| Formula | Symmetry | Method | Result |
|---|---|---|---|
| MgNi3Sn2 | P6/mmm | r2SCAN | elastic shear modulus 44.3 GPa; Young's modulus E 117 GPa; Poisson's coefficient ν 0.32; density ρ 7.25 g cm⁻³; bulk modulus −V(∂P/∂V) 108 GPa; elastic anisotropy index Aᵁ 0.74 |
| VCr2Mn | F-43m | r2SCAN | Re(ε) at 633 nm 14; optical dielectric constant (imaginary part, 633 nm) 27 |
| CsCo(SO4)2 | P-1 | r²SCAN+U | elastic stiffness C45 -1.6 GPa; elastic stiffness C46 3.7 GPa; elastic stiffness C56 2.9 GPa |
| Co2NiRh | Pmma | r2SCAN | g(EF) 0.94 per eV per atom |
| La4Ga2Sn5 | P2/m | r2SCAN | g(EF) 0.30 per eV per atom |
| BaNiHfS3 | P2_1/m | r2SCAN | Vzz at the Ba nucleus -8.88 ×10²¹ V/m²; (Vxx − Vyy)/Vzz at the Ba site 0.04; unsigned quadrupole coupling constant (QCC) of Ba 50.6 MHz; Ba NQR frequency ν_NQR (highest line) 25.3 MHz; Vzz at the Ni nucleus 1.65 ×10²¹ V/m²; (Vxx − Vyy)/Vzz at the Ni site 0.62 |
| C6H8Ag2N4O6S | P-1 | r²SCAN+rVV10 | O–H nearest-neighbor distance 0.98 Å; C–H nearest-neighbor distance 1.08 Å; C–N nearest-neighbor distance 1.31 Å; shortest C–C bond length 1.39 Å; O–S nearest-neighbor distance 1.48 Å; Ag–N nearest-neighbor distance 2.21 Å |
| TlCuF3 | I4/mcm | r²SCAN+U | Cu–F nearest-neighbor distance 1.89 Å; Tl–F nearest-neighbor distance 2.91 Å |
| BaPb4S5 | Immm | r²SCAN+rVV10 | energy above hull (E_hull) 10 meV atom⁻¹; atomisation energy per atom 4.02 eV per atom; density ρ 6.81 g cm⁻³; formation enthalpy with spin-orbit coupling -0.919 eV per atom |
| Gd3Ni13B2 | P6/mmm | r2SCAN | bulk elastic modulus 167 GPa |
| MgCoRuO6 | P-31c | r²SCAN+U | atomic volume 10.1 Å^3/atom |
| La6Sb3As2Te | C2/m | r²SCAN+rVV10 | Vzz at the As nucleus -0.78 ×10²¹ V/m²; (Vxx − Vyy)/Vzz at the As site 0.08; unsigned quadrupole coupling constant (QCC) of As 5.88 MHz; As NQR frequency ν_NQR (highest line) 2.94 MHz; Vzz at the Te nucleus -1.98 ×10²¹ V/m²; (Vxx − Vyy)/Vzz at the Te site 0.13 |
| Nb2V2W3 | C2/m | r2SCAN | enthalpy of formation -0.01 eV per atom |
| YBe13 | Fm-3c | r2SCAN | Y 4d orbital occupancy per atom 2.0; normalized first moment of the occupied Y 4d projected density of states about EF -2.49 eV |
| NaPuVBr6 | P-31c | r²SCAN+U+rVV10 | energy above hull (E_hull) 33 meV atom⁻¹; density ρ 4.88 g cm⁻³; formation enthalpy with spin-orbit coupling -1.616 eV per atom |
| ZrTi3S6 | P-31c | r2SCAN | Ti–S nearest-neighbor distance 2.47 Å; Zr–S nearest-neighbor distance 2.57 Å |